First-principles data

With PBEsol, we obtain for In₂Al₃P₅ [Imm2, #44] a static dielectric constant κ of 12.
With r2SCAN, we obtain for K₂CaZnF₆ [Fm3̄m, #225] a static dielectric constant κ of 13.
With r2SCAN, we obtain for Ca₄TeSe₃ [R3̄m, #166] (keeping the Sr₄TeSe₃ lattice) a static dielectric constant κ of 19.
With PBEsol, we obtain for LaLuSe₃ [Pnma, #62] a static dielectric constant κ of 21.
Calculations on ZnAl₂Se₄ [P4̄2m, #111] (ε = +1.5% along [110], all other strain components zero) with r2SCAN yield a static dielectric constant κ of 9.
Calculations on Ag₂TlBiCl₆ [R3, #146] ((0001)-plane biaxial strain: +2%) with r2SCAN yield a static dielectric constant κ of 14.
With r2SCAN, we obtain for MgGaNO [Pca21] a static dielectric constant κ of 8.
Calculations on MgZn₂Se₃ [P3m1, #156] with PBEsol yield a static dielectric constant κ of 9.
With r2SCAN, we obtain for Ca3Al2S6 [R3] a static dielectric constant κ of 8.
Calculations on La3Tl3SeS2Te3 [Cm] with PBEsol yield a static dielectric constant κ of 20.
Calculations on CsRbCa₂Sb₂ [P4mm, #99] with r2SCAN yield a static dielectric constant κ of 11.
With PBEsol, we obtain for CaZn₂WO₆ [R3, #146] a static dielectric constant κ of 21.